Simulation summary

| Compound | Symmetry | Functional | Result |
|---|---|---|---|
| FeTlAlH6 | C2/m | r2SCAN+rVV10 | average volume per atom 11.8 Å³/atom |
| ordered Ag$_{3}$Sn$_{3.5}$Ge$_{1.5}$P$_{6}$ | R3 | DFT (r2SCAN) | calculated density 5.55 g/cm^3; decomposition energy (negative if stable) 13 meV atom⁻¹; cohesive energy per atom 3.35 eV/atom |